Task: estimate the DD-r2SCAN result for a hydrogen interstitial defect complexed with a nitrogen interstitial defect in m-HfO2 (net spin 1 μB at charge +1 and 0 μB at charge 0, in a metastable form at charge 0) (remark: one charge is never the lowest (negative U); such barriers missed their lab check, and real ones can be far lower).
Answer: ΔE_b for electron capture, q = +1 (classical, from potential energy curves along the configuration coordinate) 1.12 eV and E_b (Marcus), electron capture, q = +1 0.98 eV